vdW-DF2 gives C3H12GaN (R3m) (remark: without LO-TO splitting) a highest zone-center phonon frequency of 3047 cm-1.